Calculated properties

| Crystal | Space group | Case | Method | Remark | Result |
|---|---|---|---|---|---|
| monoclinic hafnium oxide | P2_1/c | yttrium-on-hafnium substitution complexed with a tantalum-on-hafnium substitution, charge 0, atom: Ta with 7 O at 1.91 to 2.21 Å, part of the defect | r²SCAN | - | ground-state partial charge on tantalum from Bader analysis 2.93 e |
| bare hexagonal La2O3(0001) | - | ordered monolayer of the carboxylic acid C13H26O2 (R-COOH → RCOO* + H*, R = dodecyl, H* on a surface anion) | BEEF-vdW on rev-vdW-DF2 geometries | this kind of calculation missed its lab check; at one density or more, includes a rearrangement of the surface | packing density with the lowest energy per molecule among 2.99, 3.74 and 4.99 2.99 molecules/nm² |
| polar Pca2₁ phase of HfO2 with 3.12 cat.% Be and compensating vacancies on 1.56% of O sites | - | (111) film with εxx = εyy = +2% in the film plane, one Hf31BeO63 SQS supercell, homogeneous reversal, former spacer layers carrying the polarization afterwards and former polar layers acting as spacers | GGA-PBEsol | not checked against measurements; another path to the same state is lower | switching barrier Eb 72.4 meV per formula unit |
| an O vacancy with added H near the interface of amorphous Al2O3 on amorphous SiO2 | - | 2.6 Å into the amorphous Al2O3 from interface 1 | TASK | one site in one model; a metastable level in HSE06; the passivant doesn't stay bonded at the defect; includes a wider rearrangement of the stack; its depth differs with its charge; the same calculation in HSE06 missed its lab check | +3/+2 trap level above the valence band edge of amorphous Al2O3 3.32 eV |
| an antiparallel bilayer of H-WTe2 on HfS2 midway between AbC AcA and AbC BaB stacking | - | sites lettered from the bottom, anions in capitals, strained to a common lattice | rev-vdW-DF2 | not checked against measurements; rough, as the gap is nearly or fully closed | electrostatic potential step Δφ across the slab (vacuum above minus below) 451.6 mV |
| few-layer WSe2 (N = 6) with AbA BcB AbA CaC BcB CaC stacking | - | bottom-up stacking notation, uppercase anions | rev-vdW-DF2 with spin-orbit coupling | not checked against measurements | valence-band maximum (VBM) at Γ vs. vacuum above the slab -4.968 eV; fraction of the VBM state localized on layer 1 from the bottom 11 %; fraction of the VBM state localized on layer 2 from the bottom 44 %; fraction of the VBM state localized on layer 3 from the bottom 34 %; fraction of the VBM state localized on layer 4 from the bottom 10 %; fraction of the VBM state localized on layer 5 from the bottom 2 % |
| HfO2 (polar orthorhombic, No. 29) doped with Y and Mo on 12.5% and 6.25% of the cation sites respectively | - | all stresses relaxed to zero, one SQS model Hf26Y4Mo2O64, homogeneous (not domain-wall) switching with polar and spacer layers swapped | r2SCAN+rVV10 | - | mean anion displacement relative to the cations 0.521 Å; anion effective charge Z_eff averaged over its displacement -1.95 e |
| gaseous MnCp(CO)(NH3)⁺ | - | sextet, cation of: ammine(carbonyl)(cyclopentadienyl)manganese | ωB97X-D3(BJ) | a ground state's spin is unsure | shortest center-to-ligand Mn-C distance 2.310 Å; longest Mn(center)–C(ligand) distance 2.421 Å; Mn-N internuclear distance 2.178 Å; angle at Mn between C and the center of the Cp ring 118 deg; C-Mn-N bond angle 99 deg; angle at Mn between the Cp ring center and N 143 deg |
| a-In-Zn-O (cation ratio In:Zn = 1:2) | - | O atom (neighbours Zn at 1.93 Å (which has 4 O), Zn at 1.97 Å (4 O), Zn at 1.97 Å (4 O), In at 2.20 Å (5 O); 2.74 Å from the defect) at an O vacancy (charge 0; the missing O was bonded to 2 In and 2 Zn; nearest metals Zn at 1.7 Å, In at 2.1 Å, In at 2.1 Å, Zn at 2.7 Å and Zn at 3.3 Å) | r2SCAN ΔSCF | not checked against measurements; a learned potential made the glass; it may ionize in a larger cell | oxygen 1s core-level binding energy minus its mean value in the film without defects 0.19 eV |
| monoclinic zirconia | - | lanthanum-on-zirconium substitution, net magnetization 2 μB (q = +1), 1 μB (q = 0) | r²SCAN | the same atoms are lower as another defect; one charge would lose its carrier to a band; the host also self-traps holes; from an extrapolated curve; such barriers missed their lab check, and real ones can be far lower | classical barrier for hole capture at charge state 0 (configuration-coordinate diagram) 0.24 eV; ΔEb for h⁺ capture (Marcus), initial charge state 0 0.27 eV |
| wurtzite GaN | P63mc | In on Ga's site next to Mn on Ga's site, charge 0, spin 2, about Cs symmetry, nucleus: In with 4 N at 2.10 to 2.14 Å, part of the defect, 3.18 Å from the atom with the most spin | r2SCAN on HSE06 geometries | - | indium-115 quadrupole coupling constant eQV_zz/h -51.1 MHz; atomic spin population (Voronoi partitioning) 0.005 electrons |
| beta-Ga2O3 | C2/m | Hf on Ga's site next to Li on Ga's site, charge 0, spin 1/2, on the Ga site with 6 O at a mean 2.00 Å and the Ga site with 6 O at a mean 2.00 Å, about C1 symmetry, nucleus: Hf with 6 O at 1.93 to 2.23 Å, part of the defect, 4.73 Å from the atom with the most spin | DD-PBE0 on HSE06 geometries | - | atomic spin population (Voronoi partitioning) 0.000 electrons |
| amorphous 2:1:1 indium-gallium-zinc oxide | - | nearest metal to an H on metal at an O vacancy holding one H (charge +1) | HSE06 on r2SCAN geometries | such values missed their lab check, which had only other elements; a learned potential made the glass; some sites include a lasting rearrangement of the glass | average absolute ¹¹⁵In quadrupole coupling constant C_Q over 9 sites occupied by In 259 MHz; minimum magnitude of the ¹¹⁵In quadrupolar coupling constant C_Q over 9 In sites 117 MHz; largest ¹¹⁵In NMR quadrupolar coupling magnitude C_Q among 9 sites where the atom in question is indium 425 MHz; 1σ dispersion in the magnitude of C_Q (e²qQ/h) for ¹¹⁵In over 9 indium sites 118 MHz; ¹¹⁵In quadrupole coupling constant magnitude C_Q averaged over the 6 sites where the ¹¹⁵In bonds to 4 O and 1 H 293 MHz; ¹¹⁵In quadrupole coupling constant magnitude C_Q averaged over the 3 sites where the ¹¹⁵In bonds to 5 O and 1 H 190 MHz |
| pristine Al(111) | - | O atom (bonded to 3 Al of the surface) of reacted W(CO)6 (split into C6O5W (on Al) and O (on Al)), coverage 0.91 × 10¹⁴ cm⁻² | r2SCAN ΔSCF on r2SCAN+rVV10 geometries | its lab check passed, but had no case like this; other products may be lower | binding energy of the O 1s photoemission line (zero at the Fermi level, calibrated using one measured line) 530.99 eV |
| rock-salt magnesium oxide | - | magnesium vacancy defect complexed with a fluorine-on-oxygen substitution, charge 0, spin 1/2, about C4v symmetry, nucleus: O with 6 Mg at 2.08 to 2.14 Å, 2.94 Å from the atom with the most spin, mean of 4 alike | r2SCAN on HSE06 geometries | HSE06, which gave the structure, may spread the hole too far | ¹⁷O quadrupole coupling constant -0.74 MHz; atomic spin population (Voronoi partitioning) 0.034 electrons |
| the reaction Al(CH3)2(Cp)* → Al(CH3)2* + (Cp)* on Al/Cu-terminated θ-CuAl2(101) | - | - | RPBE//rev-vdW-DF2 | this method puts whole depositions too far uphill | reaction energy for separately adsorbed reactants and products -0.13 eV |
| ZnTe:Sb (F-43m, N_Sb = 5.6×10²⁰ cm⁻³, 3.12% of Te sites) | - | periodic doping, neutral charge state, lattice vectors held at pristine r2SCAN+rVV10 values, SOC off | LAK on r2SCAN geometries | not checked against measurements | Ev(doped) − Ev(undoped) for the lowest sublevel of the split edge -0.465 eV; spectral weight of the lowest VBM-derived level 13 %; change in energy with doping of the next-to-lowest level arising from valence band edge splitting 0.159 eV; spectral weight w of the second-lowest-lying state split from the VB edge 86 % |
| rhombohedral lanthanum aluminate | - | cobalt-on-aluminum substitution, total spin moment of 0 μB in the 0 charge state and 1 μB in the -1 charge state, with a metastable structure in the -1 charge state | HSE | a lower electronic state was found | generalized coordinate change ΔQ, charge states 0/-1 1.92 amu^½ Å; maximum displacement of any atom between the q = 0 and q = -1 geometries 0.14 Å |
| a Si vacancy near the interface of HfSiO4 on Si(001) | - | 8.6 Å into the Si from interface 1, the upper (001) face of Si against HfSiO4, at a site bonded to 4 Si, Fermi level at the VBM of Si, against Si | r²SCAN | one site in one model; not checked against measurements | defect formation energy in charge state +1 3.91 eV; defect formation energy in charge state 0 3.96 eV; defect formation energy in charge state -2 5.15 eV |
| amorphous 2:1:3 indium-gallium-zinc oxide | - | In atom (bonded to 5 O and 1 H; to 6 O without the defect; 2.27 Å from the defect) at an O vacancy holding one H (charge -1; as H on metal; the missing O was bonded to 3 In and 1 Zn; nearest metals In at 2.0 Å, Zn at 2.4 Å, In at 2.4 Å, In at 2.5 Å and Zn at 2.9 Å) | LAK on r2SCAN geometries | such values missed their lab check, which had only other elements; a learned potential made the glass; metals trap two of the electrons, and in HSE06 such forms are almost never as stable as charge +1; includes a lasting rearrangement of the glass | ¹¹⁵In NQCC (C_Q) -178 MHz |
| amorphous HfO2 film on a monolayer of MoS2 | - | Hf atom (bonded to 5 O at 1.94 to 2.55 Å and 1 S at 2.92 Å; 2.0 Å from the defect's centre; 1.4 Å into the amorphous HfO2 from the interface) at an O dangling bond (backed by two Hf) (charge -1; 1.2 Å into the amorphous HfO2 from the interface) in a stack | r2SCAN ΔSCF on HSE06+D3(BJ) geometries | atoms' shifts narrowly missed their lab check; one small model of the interface; the frozen core made Hf's shifts 21% too large in test molecules | Hf 4f binding energy shift relative to the average inside the defect-free amorphous HfO2 -0.85 eV |
| N on Si's site with added H near the interface of pseudomorphic Si0.75Ge0.25 on Si(001) | - | distance from interface 1 into the Si: 7.2 Å | HSE | one site in one model; not checked against measurements | detachment energy of hydrogen as a free atom, with the charge state staying at 0 2.91 eV; Eb vs. free H atom (EF = EV of Si0.75Ge0.25, positive when bound) 2.72 eV; H binding energy Eb (free-atom reference, positive if bound, EF at Si0.75Ge0.25 midgap) 2.91 eV; hydrogen binding energy referenced to the isolated atom in the n-type limit (Fermi energy at the CBM of Si0.75Ge0.25, positive if favorable) 2.63 eV |
| oxygen interstitial near the heterointerface of an amorphous Al2O3 film on amorphous In3GaZn2O8 | - | a-In3GaZn2O8, 3.4 Å from interface 2, neighbours 1 In + 1 O + 1 Zn at q = 0, 1 In + 2 Zn at q = -2 | TASK | one site in one model; shallow levels aren't counted; the defect moves or rebonds away from this site; its depth differs with its charge | stable charge state q at EF = EV (amorphous In3GaZn2O8) 0.00 e; stable charge q with the Fermi energy at the amorphous In3GaZn2O8 conduction-band edge -2 e |
| an extra Ir atom in amorphous Hf2Si2O5N2 | - | Fermi level at mid-gap | PBEsol on r2SCAN geometries | not checked against measurements; a learned potential made the glass; no lower charge was tried | thermodynamically stable charge state -1 e |